First-principles data

Calculations on As3MgNi6P (P-6m2, #187) with LDA (remark: doubtful: it includes the strain energy of another functional's geometry) yield an energy of mixing ΔE_mix (reference states: MgNi6As4 and MgNi6P4, both in space group P-6m2) of -19.26 meV per atom.